Simulation summary

According to PBEsol+SOC, ZrSiNbN3 (P3m1) has a D(E) averaged from about 0.2 eV below to about 0.2 eV above EF of 0.289 states/eV per atom.
At the r2SCAN meta-GGA level, cubic In4Ni3Co (#229) shows a ρ of 9.469 g/cc, a mean NN distance of 2.704 Å, a cell length a of 6.245 Å and a mean bond length between the Co site and its 8 nearest neighbours of 2.704 Å.
According to PBEsol+U, cubic Ir4YSr (#216) has a V/N of 18.1 Å^3/atom.
At the GW (G0W0 from r²SCAN) level, rhombohedral SnBaTe2 (#166) shows a calculated min. direct gap of 1.879 eV.
At the HSE06 hybrid DFT level, tetragonal Mg4RbP2As (#123) (uniaxial strain ε = +3.6% along [100]) shows a calculated bandgap of 1.80 eV.
At the PET-MAD-S 1.6 (machine-learned potential) level, YSc2InN (P4/mmm) shows a ΔHf of -1.25 eV atom⁻¹.
According to HSE06 hybrid DFT, trigonal AlGaIn2As4 (#156) (fixed In2GaAlP4 cell) has a calculated bandgap of 1.04 eV.
At the r2SCAN meta-GGA level, tetragonal NbTiPb2O6 (#123) (biaxially strained by +2% in the (001) plane) shows a cell length a of 4.082 Å, a c-axis length of 7.890 Å, a ρ of 8.226 g/cc, a mean NN distance of 2.149 Å, a shortest Nb–neighbor distance in the first coordination shell of 1.992 Å and a longest Nb–neighbour distance in the first coordination sphere of 2.041 Å.
According to HSE06 hybrid DFT, CaB2HfO6 (R-3c) (-3.6% biaxial strain in the (0001) plane, other dimensions held) has a calculated bandgap of 7.03 eV.
According to G0W0+BSE, double perovskite TaInBa2O6 has a binding energy E_bind of the lowest momentum-direct exciton of 0.972 eV, a photon energy of the first optically allowed exciton resonance of 5.987 eV and a n at 589 nm including e–h interaction of 2.140.
According to DFT (PBEsol), monoclinic CuYMgP2 (#8) has a V/N of 18.4 Å^3/atom.
According to rVV10, Hf2TiSe6 (R-3) (-3% biaxial strain in the (0001) plane) has a min. optical phonon freq. at Γ (imag. as negative) of 56.69 cm^-1.
At the HSE06 hybrid DFT level, monoclinic Hf2Lu2O7 (#12) shows a min. optical phonon freq. at Γ (imag. as negative) of 66.83 cm^-1.
According to r²SCAN+D3(BJ), beta-GaS (+3.6% shear deformation between [1-100] and [0001]) has a strain energy per atom of 0.783 meV/atom and a shearing stress of 0.311 GPa.
At the DFT (PBEsol) level, monoclinic Zn3PBrI2 (#6) shows a calculated min. direct gap of 1.831 eV.
At the GW (G0W0 from r²SCAN) level, cubic RhAsSe (#198) shows a calculated min. direct gap of 1.980 eV.